Within r2SCAN, W4SiB (P4/mcc) is found to have a ρλ along the worst axis of 15.5 ×10⁻¹⁶ Ω m².

Within r2SCAN, ScRu6Ga5 intermetallic (Cmmm) is found to have an occupation n_3d per Sc atom of 1.8, an EF-referenced center of mass of the occupied Sc 3d partial DOS of -2.25 eV, an occupation n_4d per Ru atom of 7.5, an EF-referenced center of mass of the occupied Ru 4d partial DOS of -2.04 eV, an occupation n_4s per Ga atom of 1.0 and an EF-referenced center of mass of the occupied Ga 4s partial DOS of -7.26 eV.